Calculated properties

compound, symmetry, system, method, remark, result, experiment
PbSnSTe, R3m, "(112̄0) face, 4.4 Å thick layer", HSE06, -, E_vac − E_CBM 3.27 eV, -
BaCo₂As₂O₈, R3̄, -, r2SCAN+rVV10, -, net magnetization 0.46 μB/atom, -
GaAlSbBi, R3m, "(112̄0) face, 9.0 Å thick layer", HSE06+D3(BJ), -, ionization potential 4.73 eV, -
Mg2SiGeO6, Cm, -, PBE, -, electron band mass 0.37 m₀, -
WMoSi4, C2/m, "(100) surface, 3.9 Å film", PBE, doubtful: it includes the strain energy of another functional's geometry, surface energy γ 2.41 J/m2, -
BaHfSbBi, R3m, "(11-20) surface, 4.4 Å film", optB88-vdW, -, ionization potential 4.21 eV, -
TaC, P6₃mc, "neutral Ta-site vacancy (V_Ta) (site 2 of 2), 32-atom cell, Ta-rich growth conditions", PBE, -, energy of formation 3.95 eV, -
Nb, -, "(001) face, 4.9 Å thick layer", LDA, -, work function φ 3.95 eV, "work function 4.02 eV (bcc, single crystal, (001) face)"
Bi2Te3-type In₂Te₃, -, "nanosheet, 1 ML", LDA, -, work function φ 5.53 eV, -
tetragonal WSi₂, -, "(110) face, 11.4 Å thick layer", r²SCAN, -, electronic density of states near the Fermi level (within about 0.2 eV) 0.395 states/eV per atom, -
RhAl₃, P4/mmm, "(110) face, 6.0 Å thick layer", PBEsol, -, work function φ 4.58 eV, -
PbSO3, P21/m, "(010) surface, 10.6 Å film", SCAN, -, calculated Eg^dir 3.402 eV, -
Ga₅P₄As, Cm, "(010) face, 5.8 Å thick layer", PBEsol, -, E_vac − E_CBM 5.05 eV, -
Fe₃Ru, Pm3̄m, -, revPBE, doubtful, electronic density of states near the Fermi level (within about 0.4 eV) 1.520 states/eV per atom, -
Cd2ZnS3, C2, "(100) surface, 18.0 Å film", PBEsol, -, ionization potential 6.01 eV, -
GeSiO₄, P2₁/c, -, HSE06@PBE, -, calculated Eg^dir 4.964 eV, -
NiBrI, R3m, "Cl substituting for I, 1 in 8", PBE+D3(BJ), -, calculated energy gap between occupied and unoccupied states 0.195 eV; calculated widest DOS gap near the Fermi level EF 0.232 eV, -
Al, -, "(111) face, 16.3 Å thick layer", PBEsol, -, calculated Eg 0.00 eV, "bulk Al (Fm-3m): band gap 0 eV (a metal, no gap)"
Cd2SSe, R3m, "(11-20) surface, 4.3 Å film", PBE, -, E_vac − E_CBM 3.89 eV, -
SnSiO4, Pmn21, "(100) surface, 5.9 Å film", PBEsol, -, E_vac − E_CBM 6.15 eV, -
CsSeO₄, I4₁/amd, "(001) face, 10.9 Å thick layer", PBEsol, -, mean nearest-neighbour distance 1.894 Å; film thickness measured between the outermost atomic centers 9.095 Å; minimum distance between any two atoms 1.657 Å, -
NbO₂, -, nanosheet, PBEsol, -, calculated Eg 0.00 eV, -
GaAl₂As₂P, P3m1, "neutral As-on-Al antisite defect (As_Al) (next to 3 As and 1 P), 24 atoms per supercell", HSE06, -, calculated widest DOS gap near the Fermi level EF 0.225 eV; calculated energy gap between occupied and unoccupied states 0.225 eV, -
NbMoS₂Se₂, P3m1, "Cl at the Se position (Cl_Se) (next to 3 Mo), substitution level 1/8", PBE+D3(BJ), -, ΔE_sub 0.28 eV, -